DFT results

1. VCoPt2 intermetallic (space group P4/mmm, #123): DFT (r2SCAN) vanadium site moment 1.85 Bohr magnetons, cobalt site moment -1.81 Bohr magnetons, platinum site moment -0.15 Bohr magnetons
2. CuSb2Xe4F20 (space group I-4, #82): r2SCAN+rVV10 copper site moment 0.77 Bohr magnetons
3. TiV2Co9 intermetallic (space group P4/mmm, #123): DFT (r2SCAN) titanium site moment -0.55 Bohr magnetons, vanadium site moment -1.17 Bohr magnetons
4. Eu2Ti2O7 pyrochlore: DFT (r2SCAN) europium site moment 5.94 Bohr magnetons
5. MnNiRuGe (space group F-43m): DFT (r2SCAN) manganese site moment 3.65 Bohr magnetons, nickel site moment 0.80 Bohr magnetons, ruthenium site moment 0.47 Bohr magnetons
6. scandium manganese germanide ScMn6Ge6 (space group Immm, #71): DFT (r2SCAN) scandium site moment -0.32 Bohr magnetons
7. NaNpWO4(SO4) (space group C2, #5): r2SCAN+U neptunium site moment 3.48 Bohr magnetons
8. cobalt iridium germanide CoIrGe (space group Pnma, #62): DFT (r2SCAN) cobalt site moment 1.60 Bohr magnetons, iridium site moment 0.08 Bohr magnetons